Simulation summary

low-density a-InGaZnO4 (ρ = 4.75 g/cm³), In atom (neighbours O at 2.07, 2.08, 2.09, 2.26 and 2.49 Å; nearest metal Ga at 3.21 Å; 2.81 Å from the defect) at interstitial H (charge +1; as a hydroxyl; nearest metals In at 2.7 Å, In at 2.8 Å, Zn at 2.9 Å, In at 3.2 Å and In at 3.6 Å)
functional: HSE06 ΔSCF on r²SCAN geometries
remark: not checked against measurements; a learned potential made the glass; includes a lasting rearrangement of the glass; without the cell's charged background, about 0.2 eV higher per unit of positive charge
ΔBE(In 3d) relative to the In mean in the defect-free film: 0.49 eV